Calculated properties

GGA-PBEsol run on α-cristobalite SiO2(101) with 4.9 single silanols per nm², band of the antisymmetric N-C stretch of CH3 bonded to N (mixed with the rock of CH3 bonded to N; one mode per cell) at the reacting site after the step O-Hf(C5H5)(NMe2)2* → O-HfH(C5H5)(NMe2)* + MeN=CH2 (earlier: HfCp(NMe2)3 binds at O-H and loses NMe2 as HNMe2), 1.6 nm² cell (remark: not checked against measurements; the product may have lower forms) finished: integrated IR absorption intensity per cell, polarised along the surface normal = 16 km/mol